DFT results

formula	space group	case	theory	result
Ni5Au3	I4/mmm	-3% biaxial strain in the (110) plane, other dimensions held	SevenNet-0 (machine-learned potential)	energy relative to the unstrained cell 34.12 meV/atom; mean in-plane stress, positive in tension -14.44 GPa
mercury	P6/mmm	-1.6% uniaxial strain along [0001]	DFT-r2SCAN	energy relative to the unstrained cell 0.709 meV/atom; uniaxial stress, positive in tension -0.420 GPa; mean Fermi velocity 10.89 10⁵ m/s